DFT results

| formula | symmetry | case | method | remark | result |
|---|---|---|---|---|---|
| CoCu5 | P4/mmm, No. 123 | - | DFT-PBEsol | without LO-TO splitting | ω_max(Γ) 269 cm^-1 |
| MnFeNiGa | F-43m, No. 216 | at 10 GPa | DFT-HSE06 | - | DOS near EF (about ±0.2 eV) 0.812 states/eV per atom; spin polarization near the Fermi level -67.79 % |
| BeZnTe2 | Pmn21, No. 31 | - | DFT-r2SCAN | - | lattice constant a 4.155 Å; b-axis length 8.338 Å; c 5.883 Å; mass density 5.372 g/cm³; average distance from each atom to its closest neighbor 2.492 Å; average distance from Te to its 4 nearest neighbors 2.551 Å |
| CsCl-type CoGa | - | (111) plane strained biaxially by +3%, remaining dimensions unchanged | DFT-r2SCAN | - | DOS near EF (about ±0.2 eV) 0.693 states/eV per atom; Fermi-surface average of vF 2.451 10⁵ m/s; E_strained − E_unstrained 28.78 meV per atom; average in-plane stress (σxx + σyy)/2 (tensile > 0) 12.28 GPa |
| pyrite-type CoPS | - | - | PBEsol+DMFT | - | largest persistent d-electron local moment in the paramagnet 0.055 μ_B; max. d-shell μ_inst 1.313 μ_B |
| Hf2GaN | P63/mmc, No. 194 | - | LAK | - | calculated energy band gap 0.00 eV |
| NaLi3TiS4 | P-43m, No. 215 | - | DFT-r2SCAN | doubtful | electron effective mass 2.33 m₀ |
| PtIrCu2 | Fm-3m, No. 225 | - | TM | - | atomic volume 12.9 Å3/atom |
| CdZn3Se4 | P-4m2 | +0.75% biaxial strain in the (110) plane | CHGNet 0.3.0 (machine-learned potential) | - | E_strained − E_unstrained 0.386 meV per atom; average in-plane stress (σxx + σyy)/2 (tensile > 0) 0.307 GPa |
| Rh3AgGa2 | P2/m | - | HISS | - | DOS near EF (about ±0.2 eV) 0.317 states/eV per atom |
| CaSc2SnO6 | R3, No. 146 | - | r2SCAN0+SOC | - | calculated smallest valence-to-conduction band gap at the same k-point 6.505 eV |
| Bi4Se4IBr2Cl | Cm, No. 8 | - | rVV10 | - | reciprocal of the direction-averaged inverse hole effective mass 1.411 m₀; polycrystalline shear modulus in the Voigt-Reuss-Hill approximation 10.67 GPa; VRH-averaged elastic modulus E 27.63 GPa; maximum phonon frequency at Γ (simulation cell) 169.9 cm^-1; mixing enthalpy with respect to Pm Bi2Se2IBr and Pm Bi2Se2BrCl 4.231 meV per atom; Poisson's ratio (Hill) 0.294 |